Computed values

Formula, Symmetry, Functional, Calculated bandgap [eV]
PTe, Cmcm, optB88-vdW, 0.00